Calculated properties

monoclinic Sr2PdIn2 in No. 12 by DFT-r2SCAN => ρλ along the worst axis 62.8 ×10⁻¹⁶ Ω m²
Sc4Ni3 in C2/m by DFT-r2SCAN => bare intraband plasma frequency ħω_p 3.28 eV, lowest of the three principal unscreened plasma energies 2.95 eV, lowest plasmon excitation energy 13.18 eV, solar absorptance α_s (opaque) 45 %, visible light transmittance of a 10 nm film 30 %, energy width ΔE of the hyperbolic window 0.00 eV
TaOCl2 in C2/m by r2SCAN+rVV10 => m_dh* 24 m0, effective density of states at the valence band edge at 300 K 3e+21 cm^-3, valence-band separation E_v1 − E_v2 2.00 eV
orthorhombic ordered Rb0.5Li0.5Te0.5S1.5 in No. 63 by r2SCAN+rVV10 => formation energy from the elements -0.79 eV per atom
tetragonal TaCo9Al2 in No. 123 by DFT-r2SCAN => interband ε_2 at 0.5 eV 67, interband ε_2 at 0.75 eV 38, interband ε_2 at 1 eV 27, interband ε_2 at 1.25 eV 31, interband ε_2 at 1.5 eV 31, interband ε_2 at 2 eV 24
monoclinic FrAg5Cl6 in No. 12 by r2SCAN+rVV10 => Fr-site V_zz -12.9 ×10²¹ V/m², EFG asymmetry parameter η at the Fr site 0.08
monoclinic LaEuI4 in No. 15 by r2SCAN+rVV10 => electron effective mass 1.10 m0
tetragonal LiAcOTe in No. 129 by DFT-r2SCAN => calculated energy gap 2.86 eV
tetragonal TiTaMnFe in No. 99 by DFT-r2SCAN => Ti spin moment magnitude (with SOC) 0.20 μ_B, Fe spin moment magnitude (with SOC) 0.79 μ_B, total spin mag. moment incl. SO coupling 0.15 μB per formula unit
Sr2Ni2In in C2/c by DFT-r2SCAN => atomic volume 23.6 Å3/atom
monoclinic MgAu5 in No. 12 by DFT-r2SCAN => L* 88, colour parameter a* 3, CIE 1976 b* coordinate 25, C* 25
triclinic Yb2Cu(SO4)2(TeO3)2 in No. 2 by r2SCAN+U => largest magnetic moment from the spin density integrated over an atomic sphere 0.94 μ_B